Computed values

| Crystal | Space group | Functional | Remark | Result |
|---|---|---|---|---|
| AuTa$_{2}$S$_{4}$ | Imm2 | DFT-r2SCAN | - | states at the Fermi level 0.46 per eV per atom |
| C13H10Cl2O3S | P-1 | r2SCAN+rVV10 shifted to the HSE06 gap | - | refractive index at 589 nm (at 52° from a) 1.62; refractive index at 589 nm (at 40° from b) 1.90; refractive index at 589 nm (at 31° from c) 1.96 |
| HfVP | Pnma | DFT-r2SCAN | metallic, and in good metals electrons carry most of the heat | bulk over shear modulus 1.60; longitudinal sound speed 6.07 km/s; transverse sound speed 3.55 km/s; mean sound speed 3.93 km/s; Debye temperature 476 K; minimum lattice thermal conductivity 1.2 W/(m K) |
| MgRhPt$_{2}$ | Cmmm | DFT-r2SCAN | - | elastic constant (C44) 138 GPa; elastic constant (C55) 75.0 GPa; elastic constant (C66) 126 GPa |
| BaLuCuS$_{3}$ | Cmcm | DFT-r2SCAN | - | mean electron effective mass 0.57 m_e |
| Pd8SnBi2 | Immm | DFT-r2SCAN | - | states at Fermi level with spin-orbit coupling 0.42 per eV per atom |
| NbRh$_{4}$Ga$_{3}$ | Pmma | DFT-r2SCAN | - | states at the Fermi level per eV per atom of its element (Nb 4d) 0.83; states at the Fermi level per eV per atom of its element (Rh 4d) 0.62; states at the Fermi level per eV per atom of its element (Ga 4s) 0.017; states at the Fermi level per eV per atom of its element (Ga 4p) 0.22 |
| C12H13IN2O4 | P21 | DFT-HSE06 | - | calculated least direct gap 3.92 eV; calculated band gap with spin-orbit coupling 3.52 eV; calculated least direct gap with spin-orbit coupling 3.90 eV |